{"formula": "Hg0.0625Mg0.9375Se0.625Te0.375/Al0.625Ga0.375P0.0625Sb0.9375 interface grown on GaSb(110)", "xc": "HSE06+SOC", "Ev(first layer) - Ev(second layer) [eV]": -1.551, "theoretical band gap of the first layer [eV]": 2.663, "theoretical band gap of the second layer [eV]": 1.327}
{"formula": "β-Al1.5In0.25Ga0.25O3/β-AlIn0.5Ga0.5O3 interface grown on β-AlIn0.5Ga0.5O3(010)", "xc": "a dielectric-dependent hybrid+SOC", "remark": "this method failed a lab check: barrier for holes", "Ev(first layer) - Ev(second layer) [eV]": -0.109}
{"formula": "Ba0.5Sr0.5Zr0.75Ti0.25O3/lead zirconate interface grown on Ba0.5Sr0.5Zr0.75Ti0.25O3(001)", "xc": "a dielectric-dependent hybrid+SOC", "Ev(first layer) - Ev(second layer) [eV]": -1.103, "theoretical band gap of the first layer [eV]": 4.444, "theoretical band gap of the second layer [eV]": 3.581}
{"formula": "strontium titanate/LaAl0.5In0.5O3 interface grown on BiGa0.75Sc0.25O3(001)", "xc": "a dielectric-dependent hybrid+SOC", "Ev(first layer) - Ev(second layer) [eV]": 0.349, "theoretical band gap of the first layer [eV]": 3.441, "theoretical band gap of the second layer [eV]": 6.403}
{"formula": "β-(In0.25Ga0.75)2O3/β-(In0.125Ga0.875)2O3 interface grown on β-Al0.25In0.5Ga1.25O3(010)", "xc": "a dielectric-dependent hybrid+SOC", "remark": "this method failed a lab check: barrier for holes", "Ev(first layer) - Ev(second layer) [eV]": 0.042}
{"formula": "β-Al1.5In0.5O3/β-Ga2O3 on β-Ga2O3(010)", "xc": "a dielectric-dependent hybrid+SOC", "remark": "this method failed a lab check: barrier for holes", "Ev(first layer) - Ev(second layer) [eV]": -0.225}
{"formula": "BiScO3/SrHfO3 on SrHfO3(001)", "xc": "a dielectric-dependent hybrid+SOC", "Ev(first layer) - Ev(second layer) [eV]": 1.117, "theoretical band gap of the first layer [eV]": 3.441, "theoretical band gap of the second layer [eV]": 6.437}
{"formula": "gallium nitride/In0.1875Al0.5625Ga0.25N interface grown on GaN(0001)", "xc": "HSE06+SOC", "remark": "this method failed a lab check: barrier for holes", "Ev(first layer) - Ev(second layer) [eV]": 0.195}
{"formula": "β-(Al0.25Ga0.75)2O3/β-AlGaO3 interface grown on β-(Al0.25Ga0.75)2O3(010)", "xc": "a dielectric-dependent hybrid+SOC", "remark": "this method failed a lab check: barrier for holes", "Ev(first layer) - Ev(second layer) [eV]": 0.061}
{"formula": "La0.5Bi0.5Al0.5Sc0.5O3/SrZr0.5Ti0.5O3 interface grown on SrZr0.5Ti0.5O3(001)", "xc": "a dielectric-dependent hybrid+SOC", "Ev(first layer) - Ev(second layer) [eV]": 0.634, "theoretical band gap of the first layer [eV]": 3.960, "theoretical band gap of the second layer [eV]": 4.598}
{"formula": "germanium/HgZnS (Hg content 37.5%) interface grown on GaAs(110)", "xc": "HSE06+SOC", "Ev(first layer) - Ev(second layer) [eV]": 1.522, "theoretical band gap of the first layer [eV]": 0.711, "theoretical band gap of the second layer [eV]": 1.797}
{"formula": "β-Al0.5In0.25Ga1.25O3/β-AlIn0.25Ga0.75O3 interface grown on β-AlIn0.25Ga0.75O3(010)", "xc": "a dielectric-dependent hybrid+SOC", "remark": "this method failed a lab check: barrier for holes", "Ev(first layer) - Ev(second layer) [eV]": 0.195}